{"formula": "H diffusion along the Σ5 (310)[001] symmetric tilt grain boundary in bcc Mo", "xc": "RPBE", "remark": "the same calculation in r2SCAN missed its lab check", "energy of the substitutional H above the most stable state of H there [eV]": 1.68, "energy of the interstitial H above the most stable state of H there [eV]": 0.00}
{"formula": "interphase-boundary diffusion of H along coincidence-matched Ir(111)/β-Si3N4(0001)", "case": "25:3 coincidence cell, rotation angle 30°, Si3N4 strained by 3.2% and 3.2%", "xc": "DFT-r2SCAN", "remark": "this method missed its lab check; an idealized interface", "energy of the substitutional H above the most stable state of H there [eV]": 1.24}
{"formula": "H diffusion along the (20-21)[1-210] symmetric tilt grain boundary in hcp Ru", "xc": "RPBE", "remark": "the same calculation in r2SCAN missed its lab check", "energy of the substitutional H above the most stable state of H there [eV]": 1.50, "energy of the interstitial H above the most stable state of H there [eV]": 0.00}
{"formula": "hydrogen diffusion in the W lattice", "xc": "RPBE", "remark": "the same calculation in r2SCAN missed its lab check", "energy of the substitutional H above the most stable state of H there [eV]": 2.00, "energy of the interstitial H above the most stable state of H there [eV]": 0.00}